Simulation summary

According to RPBE, Sc diffusion along the [1-210] symmetric tilt boundary with a (10-12) boundary plane in hcp Ru (remark: the same calculation in r2SCAN missed its lab check) has a ΔE_sub of Sc relative to the most stable Sc state there of 0.00 eV and an E(Sc_Ru + V_Ru pair) − E(most stable Sc state there) of 1.13 eV.